Relaxed structures from a DFT study of Pt on Si's site next to Se on Si's site in Si (Fd-3m)

They can include metastable forms and reference structures, such as a clean host or a free molecule. Learned potentials proposed many of the starting structures, and made any amorphous part.

A periodic cell (PtSeSi254), relaxed in HSE06:
256
Lattice="-10.8781 10.8781 10.8781 10.8781 -10.8781 10.8781 10.8781 10.8781 -10.8781" pbc="T T T"
Si 8.167 10.885 -8.167
Si 6.821 9.518 -6.8
Si 12.235 9.518 -6.8
Si 8.177 8.159 -5.441
Si 5.439 16.309 -5.44
Si 6.838 6.79 -4.072
Si 12.238 6.805 -4.087
Si 9.527 9.522 -4.076
Si 6.791 12.227 -4.083
Si 4.186 9.537 -3.998
Si 10.882 2.714 -2.714
Si 2.751 5.387 -2.669
Si 8.179 5.427 -2.708
Si 13.595 5.449 -2.731
Si 5.494 8.123 -2.676
Si 10.883 8.159 -2.717
Si 8.165 10.882 -2.721
Si 5.435 13.595 -2.731
Si 9.521 1.354 -1.352
Si 14.966 1.366 -1.363
Si 6.803 4.075 -1.357
Si 12.242 4.094 -1.376
Si 9.53 6.797 -1.352
Si 14.949 6.8 -1.356
Si 1.358 9.512 -1.36
Si 4.076 12.22 -1.39
Si 6.795 14.956 -1.363
Si 4.073 17.666 -1.369
Si 1.354 4.053 -1.335
Si 4.088 6.792 -1.336
Si 6.827 9.525 -1.338
Si 10.882 0.011 0.021
Si 2.72 2.703 0.015
Si 8.157 2.715 0.003
Si 13.6 2.743 -0.025
Si 0.002 5.444 -0.001
Si 5.448 5.43 0.013
Si 10.882 5.432 0.004
Si 2.72 8.16 0.004
Si 8.174 8.153 0.015
Si 13.592 8.157 0.006
Si 5.436 10.878 -0.007
Si 2.715 13.582 -0.022
Si 5.434 16.315 -0.004
Si 2.715 19.029 -0.008
Si 14.98 -1.297 1.338
Si 6.766 1.37 1.348
Si 12.274 1.381 1.337
Si 17.69 1.37 1.348
Si 4.074 14.946 1.345
Si 1.356 17.659 1.342
Si 9.491 -1.34 1.37
Si 1.355 1.351 1.367
Si -1.356 4.085 1.358
Si 4.07 4.081 1.366
Si 9.521 4.07 1.364
Si 14.966 4.082 1.352
Si 1.357 6.803 1.362
Si 6.804 6.797 1.368
Si 12.238 6.793 1.366
Si 4.082 9.52 1.361
Si 9.526 9.521 1.37
Si 1.359 12.233 1.352
Si 6.796 12.242 1.355
Si -1.357 20.393 1.355
Si 16.312 -2.673 2.712
Si 2.717 -0.004 2.722
Si 8.114 0.017 2.701
Si 13.626 0.041 2.679
Si 0.001 2.723 2.72
Si 5.425 2.725 2.723
Si 10.881 2.698 2.707
Si 16.357 2.751 2.711
Si 2.714 5.445 2.723
Si 8.16 5.431 2.722
Si 13.6 5.43 2.719
Si -2.702 5.456 2.719
Si 0.002 8.169 2.72
Si 5.439 8.158 2.722
Si 10.88 8.153 2.725
Si 2.717 10.877 2.718
Si 8.155 10.879 2.717
Si -0.001 13.593 2.714
Si 5.427 13.589 2.716
Si -2.713 16.317 2.714
Si 2.715 16.307 2.709
Si 0.004 19.03 2.709
Si 10.801 -2.559 2.876
Pt 12.343 -1.327 4.044
Si 14.981 1.382 4.015
Si 9.472 -4.059 4.072
Si 6.782 -1.358 4.076
Si 9.491 1.348 4.057
Si -1.357 1.363 4.081
Si 4.07 1.362 4.084
Si -4.055 4.101 4.075
Si 1.356 4.084 4.084
Si 6.79 4.08 4.081
Si 12.235 4.063 4.069
Si -1.351 6.81 4.082
Si 4.076 6.802 4.082
Si 9.517 6.792 4.082
Si 14.959 6.792 4.077
Si -4.079 9.515 4.078
Si 1.364 9.518 4.081
Si 6.799 9.518 4.081
Si -1.352 12.227 4.076
Si 4.075 12.232 4.08
Si -4.051 14.934 4.071
Si 6.781 14.949 4.077
Si 1.36 14.951 4.075
Si -1.351 17.672 4.074
Si 4.07 17.673 4.072
Si 10.802 -0.157 5.276
Si 2.717 -2.716 5.434
Si 0.004 0.009 5.444
Si 5.429 0.001 5.44
Si 16.312 0.006 5.391
Si -2.721 2.719 5.439
Si 2.715 2.726 5.446
Si 8.15 2.713 5.429
Si 13.6 2.683 5.406
Si -0.002 5.443 5.445
Si 5.434 5.44 5.441
Si 10.88 5.426 5.432
Si -2.721 8.157 5.442
Si 2.72 8.16 5.445
Si 8.157 8.154 5.439
Si 13.598 8.152 5.437
Si -5.439 10.874 5.438
Si 0.002 10.871 5.443
Si 5.441 10.879 5.44
Si -2.704 13.581 5.443
Si 2.713 13.59 5.44
Si 0.004 16.313 5.437
Si 5.421 16.309 5.435
Se 13.693 -2.826 5.544
Si 8.111 -2.735 5.453
Si -5.384 16.272 5.473
Si 12.204 1.25 6.66
Si 9.523 -6.786 6.799
Si 6.764 -4.088 6.806
Si 4.07 -1.354 6.802
Si 9.473 -1.354 6.777
Si 1.356 1.376 6.815
Si 6.791 1.36 6.797
Si -1.363 4.081 6.807
Si 4.073 4.087 6.808
Si 9.518 4.061 6.786
Si 14.943 4.057 6.779
Si -4.082 6.794 6.802
Si 1.357 6.803 6.808
Si 6.796 6.794 6.802
Si 12.235 6.789 6.794
Si -1.361 9.514 6.804
Si 4.081 9.519 6.804
Si 9.527 9.515 6.786
Si -4.074 12.228 6.799
Si 1.36 12.231 6.804
Si 6.806 12.243 6.795
Si -6.791 14.932 6.804
Si -1.349 14.948 6.799
Si 4.07 14.953 6.796
Si 12.215 -4.178 6.896
Si 10.866 -2.69 8.139
Si 13.562 -0.014 8.122
Si 10.888 2.653 8.09
Si 13.596 5.423 8.145
Si 8.176 10.877 8.14
Si 8.15 -5.435 8.153
Si 5.421 -2.717 8.166
Si 2.715 0.009 8.167
Si 8.135 -0.007 8.166
Si 0.003 2.746 8.184
Si 5.434 2.722 8.16
Si -2.716 5.443 8.169
Si 8.162 5.427 8.153
Si 2.718 5.451 8.173
Si -5.444 8.155 8.156
Si 0.002 8.164 8.171
Si 5.439 8.158 8.166
Si 10.876 8.151 8.154
Si -2.718 10.874 8.165
Si 2.722 10.877 8.167
Si -5.43 13.583 8.167
Si 5.441 13.6 8.152
Si 6.8 -6.798 9.517
Si 9.523 -4.081 9.504
Si 1.36 -1.357 9.524
Si 6.781 -1.359 9.525
Si -1.359 1.368 9.523
Si 4.074 1.373 9.528
Si 9.516 1.352 9.498
Si 12.231 4.038 9.473
Si 6.795 4.081 9.519
Si -1.36 6.81 9.536
Si 4.065 6.818 9.54
Si 9.515 6.789 9.515
Si -4.088 9.516 9.517
Si 1.356 9.528 9.534
Si 6.823 9.521 9.496
Si 12.234 9.512 9.513
Si -6.809 12.23 9.515
Si 1.353 4.123 9.559
Si 5.478 10.885 10.846
Si 8.17 -8.153 10.872
Si 5.441 -5.434 10.875
Si 8.161 -2.715 10.869
Si -0.001 0.004 10.881
Si 5.427 0.002 10.885
Si 10.873 0.002 10.87
Si -2.718 2.729 10.88
Si 2.715 2.74 10.892
Si 8.161 2.716 10.867
Si 5.435 5.449 10.879
Si 10.881 5.412 10.85
Si 0.009 5.506 10.943
Si -2.729 8.167 10.883
Si 2.721 8.19 10.913
Si 8.157 8.157 10.877
Si -5.453 10.874 10.871
Si 6.806 -4.077 12.232
Si 4.075 -1.361 12.242
Si 9.517 -1.357 12.233
Si 1.359 1.366 12.241
Si 6.797 1.363 12.232
Si -1.363 4.098 12.245
Si 9.519 4.073 12.228
Si -4.087 6.799 12.236
Si 6.791 6.801 12.248
Si -6.809 9.512 12.234
Si 4.076 4.108 12.254
Si 1.325 6.935 12.347
Si 5.441 -2.722 13.596
Si 2.717 0 13.598
Si 8.155 0.001 13.595
Si -0.005 2.726 13.594
Si 5.436 2.725 13.597
Si -2.744 5.43 13.603
Si 2.684 5.474 13.61
Si -5.45 8.156 13.595
Si 4.186 6.715 14.937
Si 1.363 -1.363 14.956
Si -1.361 1.363 14.953
Si 4.082 1.357 14.954
Si 1.358 4.078 14.962
Si 0.002 -0.002 16.306
Si -2.717 2.727 16.311
Si 2.72 2.714 16.314
Si -0.013 5.457 16.286
Si 4.076 -1.364 17.673
Si 1.357 1.356 17.671
Si 2.714 -0.005 19.03
Si 0.002 2.719 19.03
Si -1.356 1.36 20.389
Si 0.001 -0.002 21.751

A periodic cell (PtSeSi254, charge +2), relaxed in DD-r2SCAN (8.5% exact exchange):
256
Lattice="-10.8755 10.8755 10.8755 10.8755 -10.8755 10.8755 10.8755 10.8755 -10.8755" pbc="T T T"
Si 9.523 6.801 -6.79
Si 9.476 12.245 -6.787
Si 12.099 9.48 -6.662
Si 5.438 5.425 -5.426
Si 8.151 8.156 -5.436
Si 10.807 10.921 -5.369
Si 8.134 13.606 -5.425
Si 9.514 4.076 -4.077
Si 6.794 6.79 -4.074
Si 12.228 6.801 -4.085
Si 6.786 12.227 -4.077
Si 9.48 9.506 -4.043
Si 10.873 2.718 -2.718
Si 16.313 2.73 -2.731
Si 2.719 5.431 -2.712
Si 8.155 5.432 -2.717
Si 13.595 5.444 -2.725
Si 5.436 8.155 -2.719
Si 10.874 8.156 -2.714
Si 8.135 10.88 -2.698
Si 5.432 13.585 -2.722
Si 14.952 1.368 -1.368
Si 6.791 4.07 -1.354
Si 12.231 4.08 -1.364
Si 4.075 6.797 -1.36
Si 9.512 6.79 -1.356
Si 14.951 6.796 -1.359
Si 12.232 9.51 -1.351
Si 4.074 12.23 -1.359
Si 6.811 14.928 -1.374
Si 1.366 14.956 -1.357
Si 6.785 9.511 -1.347
Si 9.514 12.227 -1.349
Si 10.88 0.001 0
Si 2.743 2.715 0.008
Si 8.132 2.692 -0.004
Si 13.594 2.722 -0.005
Si 19.026 2.72 0
Si 5.439 5.442 -0.002
Si 10.863 5.425 0
Si 16.311 5.437 -0.001
Si 2.716 8.16 -0.006
Si 8.156 8.155 0.001
Si 13.591 8.15 0.004
Si 5.431 10.875 0.006
Si 10.876 10.871 0.007
Si 2.717 13.589 0
Si 8.159 13.585 0.006
Si 0.026 16.337 -0.004
Si 5.457 16.276 -0.019
Si 0.003 21.726 0.008
Si 1.224 1.494 1.324
Si 14.953 -1.357 1.363
Si 20.372 -1.355 1.365
Pt 4.017 -1.298 1.421
Si 6.764 1.297 1.363
Si 12.237 1.362 1.358
Si 17.663 1.362 1.354
Si 4.073 4.097 1.365
Si 9.499 4.058 1.364
Si 14.95 4.079 1.356
Si 1.356 6.806 1.354
Si 6.797 6.797 1.362
Si 12.225 6.788 1.361
Si 4.075 9.516 1.363
Si 9.514 9.512 1.363
Si 1.356 12.232 1.358
Si 6.796 12.23 1.363
Si 4.085 14.944 1.352
Si -1.34 14.97 1.364
Si 1.421 17.705 1.363
Si 10.88 -2.719 2.72
Si 8.171 -0.005 2.714
Si 13.593 0 2.72
Si 19.013 0.002 2.722
Si 5.43 2.715 2.694
Si 10.876 2.718 2.718
Si 16.306 2.718 2.715
Si 8.15 5.431 2.718
Si 13.591 5.436 2.717
Si 2.716 5.456 2.722
Si 0 8.163 2.715
Si 5.443 8.16 2.722
Si 10.871 8.151 2.719
Si -2.718 10.878 2.717
Si 2.718 10.876 2.719
Si 8.158 10.873 2.722
Si 0 13.593 2.718
Si 5.437 13.589 2.72
Si -2.713 16.319 2.718
Si 2.723 16.299 2.714
Si 0.003 19.039 2.694
Si -0.069 2.787 2.765
Se 2.556 0.162 2.881
Si 6.764 -1.357 4.016
Si 14.952 -4.087 4.087
Si 12.237 -1.361 4.081
Si 17.663 -1.365 4.081
Si 9.521 1.359 4.078
Si 14.952 1.357 4.076
Si 1.349 4.117 4.088
Si 6.792 4.071 4.085
Si 12.235 4.079 4.079
Si 17.662 4.079 4.071
Si -1.361 6.807 4.071
Si 4.083 6.806 4.081
Si 9.514 6.792 4.082
Si 14.95 6.797 4.074
Si 1.361 9.517 4.076
Si 6.806 9.517 4.087
Si 12.232 9.514 4.076
Si -1.361 12.235 4.079
Si 4.079 12.232 4.081
Si 1.359 14.948 4.078
Si -4.074 14.955 4.082
Si 4.114 1.494 4.214
Si 10.873 -5.438 5.438
Si 2.743 -2.712 5.435
Si 8.132 -2.723 5.412
Si 13.594 -2.724 5.442
Si 5.43 -0.025 5.435
Si 10.876 -0.001 5.437
Si 16.306 -0.004 5.437
Si 8.16 2.716 5.435
Si 13.591 2.714 5.433
Si 5.438 5.443 5.439
Si 10.875 5.438 5.44
Si 16.307 5.434 5.428
Si -2.716 8.162 5.428
Si 2.722 8.163 5.437
Si 8.169 8.156 5.45
Si 0.004 10.878 5.433
Si 5.442 10.875 5.442
Si -2.72 13.594 5.44
Si 2.719 13.593 5.437
Si 0.002 16.309 5.435
Si 2.673 2.787 5.506
Si -0.013 5.46 5.45
Si 9.514 -6.796 6.795
Si 6.791 -4.073 6.79
Si 12.231 -4.083 6.799
Si 4.073 -1.355 6.816
Si 9.499 -1.356 6.777
Si 14.95 -1.363 6.799
Si 1.349 1.369 6.837
Si 6.792 1.366 6.79
Si 12.235 1.36 6.799
Si -1.36 4.078 6.798
Si 4.088 4.113 6.833
Si 9.518 4.08 6.799
Si 14.957 4.068 6.788
Si -4.064 6.782 6.772
Si 1.366 6.807 6.799
Si 6.803 6.8 6.801
Si 12.242 6.799 6.799
Si -1.35 9.512 6.788
Si 4.081 9.519 6.799
Si 9.536 9.52 6.814
Si -4.081 12.227 6.799
Si 1.358 12.234 6.799
Si 6.801 12.238 6.799
Si -6.802 14.933 6.814
Si 4.074 14.97 6.777
Si 10.863 -2.72 8.144
Si 13.594 5.422 8.142
Si -5.419 8.137 8.12
Si -2.704 10.875 8.142
Si 8.155 -5.437 8.152
Si 5.439 -2.721 8.161
Si 2.716 0.002 8.176
Si 8.15 -0.001 8.151
Si 13.591 -0.002 8.155
Si -0.013 2.731 8.179
Si 5.438 2.72 8.162
Si 10.875 2.72 8.157
Si -2.716 5.434 8.154
Si 8.161 5.439 8.158
Si 2.714 5.458 8.178
Si 0.009 8.162 8.153
Si 5.438 8.158 8.157
Si 10.901 8.152 8.181
Si 2.72 10.878 8.155
Si 8.162 10.874 8.163
Si -5.434 13.568 8.181
Si 9.523 -9.51 9.521
Si 6.794 -6.794 9.51
Si 12.228 -6.805 9.521
Si 9.512 -4.076 9.51
Si 6.797 -1.357 9.517
Si 12.225 -1.359 9.507
Si 4.083 1.362 9.525
Si 9.514 1.363 9.512
Si 1.366 4.079 9.527
Si 6.803 4.082 9.519
Si -6.751 6.76 9.479
Si -1.334 6.782 9.501
Si 4.083 6.809 9.528
Si 9.523 6.802 9.521
Si -9.454 9.519 9.549
Si -4.042 9.469 9.479
Si 1.364 9.519 9.517
Si 6.796 9.518 9.516
Si -6.801 12.172 9.549
Si -1.362 12.227 9.518
Si 10.874 -5.433 10.875
Si 8.156 -2.718 10.875
Si 5.443 0.002 10.879
Si 10.871 0 10.871
Si 2.722 2.718 10.882
Si 8.169 2.73 10.875
Si 0.009 5.434 10.881
Si 5.438 5.437 10.877
Si -8.011 8.142 10.861
Si -2.683 8.137 10.856
Si 2.719 8.163 10.882
Si 8.152 8.154 10.874
Si -5.424 10.729 10.861
Si 5.434 10.878 10.87
Si 9.48 -6.762 12.225
Si 6.785 -4.067 12.23
Si 4.075 -1.357 12.235
Si 9.514 -1.356 12.232
Si 1.361 1.357 12.237
Si 6.806 1.368 12.236
Si -1.35 4.068 12.231
Si 4.081 4.079 12.238
Si -4.041 6.76 12.188
Si 1.364 6.797 12.239
Si 6.796 6.796 12.238
Si -1.35 9.508 12.228
Si -5.424 8.142 13.448
Si 8.135 -5.417 13.599
Si 5.431 -2.713 13.594
Si 2.718 0 13.596
Si 0.004 2.714 13.597
Si 5.442 2.722 13.595
Si -2.704 5.422 13.595
Si 2.72 5.436 13.597
Si 5.434 8.15 13.597
Si 6.796 -1.356 14.949
Si -4.081 4.08 14.946
Si -6.801 6.83 14.892
Si -1.362 6.799 14.946
Si -1.361 1.36 14.954
Si 4.079 1.362 14.952
Si 1.358 4.079 14.954
Si 2.717 -2.719 16.308
Si 0 -0.001 16.312
Si 5.437 0.001 16.308
Si -2.72 2.72 16.313
Si 2.719 2.718 16.312
Si -5.434 5.461 16.287
Si 4.085 -1.367 17.663
Si 1.359 1.359 17.667
Si 2.723 -0.005 19.018
Si 0.002 2.716 19.029

A periodic cell (PtSeSi254, charge +1, net moment 1 μB), relaxed in DD-r2SCAN (8.5% exact exchange):
256
Lattice="-10.8755 10.8755 10.8755 10.8755 -10.8755 10.8755 10.8755 10.8755 -10.8755" pbc="T T T"
Si 9.52 9.519 -9.511
Si 8.152 10.868 -8.154
Si 9.524 12.216 -6.799
Si 16.304 5.444 -5.407
Si 8.141 8.146 -5.445
Si 5.435 10.873 -5.436
Si 10.881 10.853 -5.409
Si 8.166 13.58 -5.434
Si 10.805 5.483 -5.346
Si 14.885 4.134 -4.052
Si 6.789 6.789 -4.074
Pt 12.295 6.799 -4.141
Si 9.554 9.429 -4.074
Si 4.076 9.516 -4.075
Si 6.815 12.209 -4.078
Si 4.088 14.944 -4.078
Si 10.865 2.722 -2.709
Si 16.286 2.751 -2.716
Si 8.126 5.417 -2.706
Si 10.895 7.981 -2.734
Si 5.434 8.155 -2.719
Si 8.184 10.837 -2.724
Si 2.719 10.878 -2.713
Si 5.45 13.579 -2.719
Si 2.722 16.307 -2.722
Si 13.499 5.487 -2.648
Si 9.513 1.357 -1.356
Si 14.948 1.367 -1.358
Si 20.387 1.361 -1.362
Si 4.073 6.801 -1.357
Si 12.231 9.431 -1.395
Si 1.36 9.524 -1.35
Si 6.801 9.506 -1.361
Si 4.082 12.237 -1.353
Si 9.522 12.214 -1.365
Si 6.802 14.944 -1.361
Si 1.361 14.953 -1.36
Si 6.775 4.068 -1.348
Si 12.219 4.061 -1.323
Si 9.492 6.752 -1.335
Si 14.947 6.779 -1.335
Si 10.88 0.002 -0.002
Si 16.312 0.004 -0.001
Si 2.722 2.736 -0.018
Si 8.155 2.72 0.002
Si 13.594 2.708 0.019
Si 19.031 2.717 0.001
Si 0 5.437 0.004
Si 5.429 5.442 0.005
Si 10.862 5.417 0.031
Si 8.15 8.149 0.006
Si 2.717 8.161 0.005
Si 10.881 10.838 -0.027
Si 0.001 10.887 0.012
Si 5.441 10.873 -0.001
Si 2.718 13.601 0.008
Si 8.16 13.582 -0.004
Si 1.351 1.387 1.328
Si 1.361 17.676 1.341
Si 14.95 -1.357 1.357
Si 6.799 1.361 1.357
Si 12.235 1.352 1.371
Si 17.672 1.359 1.36
Si -1.362 4.077 1.362
Si 4.071 4.086 1.36
Si 9.504 4.068 1.382
Si 14.955 4.076 1.365
Si 1.357 6.801 1.361
Si 6.79 6.796 1.366
Si 12.231 6.789 1.368
Si 4.077 9.522 1.363
Si 9.517 9.506 1.355
Si 6.796 12.233 1.36
Si 1.357 12.255 1.379
Si 4.081 14.962 1.37
Si 8.177 0.011 2.707
Si 13.595 -0.005 2.725
Si 2.757 0.054 2.658
Si 0.001 2.717 2.721
Si 5.447 2.734 2.709
Si 10.88 2.716 2.728
Si 16.315 2.716 2.723
Si -2.712 5.436 2.727
Si 2.715 5.442 2.722
Si 8.152 5.442 2.728
Si 13.597 5.436 2.725
Si -0.002 8.16 2.719
Si 5.433 8.161 2.723
Si 10.875 8.155 2.723
Si -2.718 10.879 2.72
Si 2.717 10.885 2.724
Si 8.157 10.873 2.715
Si -0.004 13.625 2.743
Si 5.433 13.594 2.723
Si 2.687 16.319 2.727
Si -0.006 18.998 2.721
Si 1.328 -1.253 3.956
Si 6.834 -1.352 4.069
Si 12.236 -1.364 4.081
Si 17.663 -1.363 4.078
Si 4.086 1.386 4.07
Si 9.526 1.36 4.085
Si 14.954 1.358 4.081
Si -4.071 4.069 4.081
Si 1.356 4.081 4.079
Si 6.796 4.086 4.085
Si 12.238 4.079 4.083
Si -1.356 6.799 4.082
Si 4.076 6.8 4.081
Si 9.513 6.801 4.083
Si -4.076 9.518 4.082
Si 1.358 9.521 4.078
Si 6.793 9.522 4.079
Si 12.231 9.516 4.081
Si -1.361 12.242 4.083
Si 9.509 12.237 4.075
Si 4.067 12.25 4.089
Si 1.332 15.007 4.143
Si 6.786 14.962 4.075
Si -1.383 17.653 4.084
Se 2.863 -2.586 5.293
Si 8.174 -2.72 5.435
Si 13.595 -2.721 5.438
Si 10.881 -0.002 5.442
Si 5.498 0.054 5.4
Si 2.719 2.727 5.437
Si 8.174 2.736 5.434
Si 13.596 2.717 5.44
Si -5.431 5.431 5.439
Si 0 5.438 5.441
Si 5.434 5.442 5.442
Si 10.879 5.443 5.438
Si -2.717 8.158 5.439
Si 2.719 8.161 5.437
Si 8.151 8.161 5.439
Si 13.594 8.154 5.437
Si 0.001 10.882 5.438
Si 5.432 10.885 5.439
Si 10.869 10.878 5.437
Si -2.738 13.583 5.438
Si 2.704 13.616 5.451
Si 14.949 -6.796 6.794
Si 6.815 -4.075 6.795
Si 12.235 -4.077 6.795
Si 9.524 -1.36 6.802
Si 4.199 -1.253 6.828
Si 1.363 1.363 6.793
Si 6.828 1.387 6.805
Si 12.238 1.36 6.801
Si -1.358 4.073 6.797
Si 4.078 4.081 6.801
Si 9.525 4.088 6.801
Si -4.074 6.794 6.795
Si 1.362 6.799 6.794
Si 6.795 6.801 6.799
Si 12.236 6.798 6.797
Si -1.357 9.519 6.795
Si 4.078 9.521 6.799
Si 9.506 9.524 6.797
Si -4.09 12.227 6.797
Si 1.351 12.243 6.805
Si 6.776 12.256 6.799
Si -1.396 14.936 6.812
Si 10.874 -8.157 8.156
Si 8.161 -5.442 8.162
Si 13.594 -5.432 8.153
Si 5.435 -2.753 8.162
Si 10.879 -2.718 8.163
Si 2.69 -0.022 8.152
Si 8.162 -0.002 8.158
Si -0.003 2.713 8.159
Si 5.435 2.717 8.155
Si 10.876 2.718 8.158
Si -2.718 5.434 8.156
Si 2.715 5.438 8.157
Si 8.152 5.437 8.156
Si -5.435 8.155 8.151
Si 0.006 8.16 8.15
Si 5.437 8.16 8.159
Si 10.868 8.158 8.153
Si -2.718 10.878 8.152
Si 2.718 10.882 8.156
Si 8.143 10.888 8.155
Si -5.446 13.592 8.152
Si 6.795 -6.795 9.521
Si 12.23 -6.787 9.507
Si 9.517 -4.078 9.519
Si 6.791 -1.357 9.512
Si 4.08 1.341 9.507
Si 9.518 1.36 9.52
Si 1.359 4.073 9.514
Si 6.794 4.077 9.518
Si -6.792 6.792 9.507
Si -1.347 6.793 9.503
Si 4.074 6.799 9.513
Si 9.513 6.798 9.514
Si -4.073 9.514 9.504
Si 1.362 9.519 9.513
Si 6.797 9.521 9.519
Si 12.23 9.516 9.508
Si -6.804 12.236 9.506
Si 5.452 -5.441 10.894
Si 2.726 -2.728 10.892
Si 8.154 -2.721 10.874
Si 5.434 -0.007 10.88
Si 2.715 2.705 10.866
Si 8.155 2.717 10.875
Si -5.436 5.435 10.871
Si 0 5.434 10.874
Si 5.429 5.436 10.869
Si 10.87 5.433 10.87
Si -8.155 8.156 10.858
Si -2.698 8.162 10.854
Si 2.717 8.158 10.873
Si 8.157 8.155 10.878
Si -5.426 10.886 10.855
Si 10.874 10.874 10.87
Si 6.805 -4.077 12.247
Si 4.078 -1.362 12.245
Si 9.513 -1.355 12.234
Si 1.359 1.335 12.218
Si 6.796 1.359 12.235
Si -1.358 4.069 12.23
Si 4.076 4.069 12.227
Si 9.511 4.08 12.236
Si -4.044 6.788 12.2
Si 1.361 6.794 12.231
Si 6.785 6.798 12.226
Si -6.788 9.523 12.197
Si -1.348 9.514 12.229
Si -5.373 8.197 13.529
Si 5.442 -2.72 13.601
Si 2.717 -0.003 13.597
Si 0 2.705 13.583
Si 5.433 2.716 13.592
Si -2.715 5.435 13.592
Si 2.717 5.431 13.588
Si 8.138 5.435 13.579
Si 0.005 8.155 13.592
Si 5.431 8.155 13.59
Si -6.672 6.765 14.828
Si 1.359 4.069 14.945
Si -1.351 6.792 14.949
Si 4.074 6.794 14.949
Si 4.082 -4.082 14.958
Si 4.075 1.358 14.954
Si 6.791 4.076 14.952
Si 5.431 -0.005 16.312
Si -2.727 2.726 16.314
Si 2.716 2.718 16.312
Si 0.003 5.432 16.31
Si 5.432 5.436 16.31
Si 4.075 -1.364 17.671
Si 1.355 1.36 17.67
Si -1.36 4.078 17.67
Si 2.715 -0.002 19.026
